Pd5ZnBi [P4/mmm] by vdW-DF-C09 → mean density of states in a window of roughly ±0.4 eV centred on EF 0.547 states/eV per atom
BaHfAs2 [R-3m] by r2SCAN → mean density of states in a window of roughly ±0.4 eV centred on EF 0.148 states/eV per atom